{"formula": "CdI2", "case": "S(I) defect in a sheet, doped with 7.14% sulfur, biaxially strained in-plane by +1%", "xc": "PBEsol", "thickness between the outermost atoms [Å]": 3.461, "⟨d_NN⟩ (dopant site, 3-fold coordination) [Å]": 2.582, "relative variation of the area per atom [%]": 0.000}